When BaSrCa4P2Bi2 (P4mm) (P4mm site ordering, fraction of unlike pairs = 100%) is calculated with SevenNet-0 (machine-learned potential), the volume is 38.0 Å³ per atom.

We ran HSE06 on Li2PtH6 (Fm-3m) and found that its volume is 8.2 Å³ per atom.